First-principles data

compound & space group & system & functional & result \\
\hline
Rb$_{2}$TlBr$_{3}$ & Immm & on the lattice of K2TlBr3 & r2SCAN & calculated smallest direct gap 4.124 eV \\
Li$_{2}$BaNb$_{2}$O$_{7}$ & I4/mmm & on the lattice of Li2SrNb2O7 & GW (G₀W₀@r2SCAN) & calculated smallest direct gap 3.370 eV \\
C$_{10}$H$_{10}$Fe & P2$_{1}$/c & at 2 GPa & r2SCAN+D3(BJ) & calculated smallest direct gap 3.076 eV \\
C$_{4}$H$_{12}$I$_{4}$N$_{2}$ & P-1 & - & HSE06 & calculated smallest direct gap 2.949 eV \\
C$_{4}$H$_{8}$N$_{10}$O$_{8}$ & P-1 & +1.6% biaxial strain in the (010) plane, other dimensions held & ωB97X & calculated smallest direct gap 8.714 eV \\
KTaF$_{6}$ & P4$_{2}$/mcm & - & DD-r2SCANH & calculated smallest direct gap 12.70 eV \\
Cd$_{4}$AtI$_{7}$ & Cm & - & HSE12 & calculated smallest direct gap 3.123 eV \\
ordered SnS$_{1.5}$Se$_{0.5}$ & P-1 & -3.6% biaxial strain in the (001) plane & HSE06+D3(BJ) & calculated smallest direct gap 1.281 eV \\
Pb$_{3}$S$_{2}$Se & C2/c & - & LDA & calculated smallest direct gap 0.229 eV \\
PbSnZnSe$_{3}$ & P2$_{1}$/m & - & PBE0 & calculated smallest direct gap 2.024 eV \\
InAl3N4 & R3m & - & r2SCAN+rVV10 & calculated smallest direct gap 1.687 eV \\
Ba$_{2}$AlGeP & P2$_{1}$/m & on the lattice of Ba2AlSnP & r2SCAN & calculated smallest direct gap 0.618 eV \\
Y$_{3}$InS$_{6}$ & Cmc2$_{1}$ & - & LAK & calculated smallest direct gap 2.873 eV \\
Ga$_{3}$Al$_{4}$P$_{6}$As & R3m & +2.4% biaxial strain in the (0001) plane & evGW0@PBEsol & calculated smallest direct gap 2.202 eV \\
C$_{12}$H$_{24}$N$_{2}$Se$_{2}$ & P-1 & - & HSE06+D3 & calculated smallest direct gap 2.577 eV \\
NaLi$_{2}$Rh$_{3}$S$_{6}$ & R-3 & +0.8% uniaxial strain along [0001] & DSH & calculated smallest direct gap 2.562 eV \\
CaBi$_{2}$HfO$_{6}$ & R3 & at 8 GPa & RS-DDH & calculated smallest direct gap 4.587 eV; median energy of the optical transitions 8.068 eV \\
Pb$_{5}$S$_{2}$SeTe$_{2}$ & I4mm & +3% biaxial strain in the (110) plane & HSE06 & calculated smallest direct gap 1.149 eV \\
Ba$_{4}$SnBr$_{10}$ & I4/m & - & PBE0 & calculated smallest direct gap 5.193 eV \\
C18H10S4 & P-1 & at 4 GPa & GW (G₀W₀@r2SCAN) & calculated smallest direct gap 1.632 eV \\
SiSe$_{2}$ & P-3m1 & - & N12-SX & calculated smallest direct gap 1.973 eV \\